Relaxed structures from a DFT study of Ge on As's site in GaAlAs2 (P-4m2)

They can include metastable forms and reference structures, such as a clean host or a free molecule. Learned potentials proposed many of the starting structures, and made any amorphous part.

A periodic cell (Al12As23Ga12Ge, charge +1), relaxed in DD-RSH-CAM with forces of up to 0.16 eV/Å left:
48
Lattice="-4.0142 -8.0284 -5.6691 4.0142 -8.0284 5.6691 -8.0284 4.0142 5.6691" pbc="T T T"
Al -6.056 -6.032 -2.824
As -2.031 -12.048 -1.457
As -6.04 -8.035 -1.397
As -1.988 -8.031 -1.399
As -6.04 -4.008 -1.405
As -1.992 -3.998 -1.395
Ga -8.023 -8.033 0.021
Ga -4.013 -8.024 -0.01
Ga -8.026 -4.006 0.013
Ga -4.019 -4.005 -0.011
As 0 -10.113 1.438
As -4.006 -10.04 1.408
As -8.021 -6.018 1.441
As -4.016 -6.014 1.415
As -0.01 -6.025 1.432
As -8 -1.993 1.443
As -4.007 -2.002 1.44
As 0.012 -1.925 1.45
Ge -0.005 -14.036 1.546
Al -2.019 -10.054 2.824
Al -6.006 -10.035 2.798
Al -10.012 -5.996 2.836
Al -6.008 -6.01 2.817
Al -2.02 -6.021 2.824
Al -9.993 -2.007 2.845
Al -6.006 -2.003 2.838
Al -2.006 -1.992 2.84
As -6.001 -12.033 4.225
As -6.006 -8.031 4.214
As -2 -8.033 4.23
As 1.98 -8.034 4.219
As -6.01 -4.019 4.249
As -1.999 -4.017 4.233
As -6.013 0.008 4.263
Ga -8.027 -8.1 5.569
Ga -4.01 -8.038 5.65
Ga -0.007 -8.034 5.664
Ga -8.013 -4.04 5.658
Ga -4.001 -4.012 5.661
Ga 0 -4.024 5.663
Ga -8.017 0.028 5.664
As -4.012 -6.026 7.089
As -0.03 -6.027 7.1
As -4.019 -2.019 7.105
Al -6.01 -6.051 8.482
Al -2.017 -6.034 8.489
Al -6.029 -2.011 8.479
Ga -4.01 -3.964 11.235
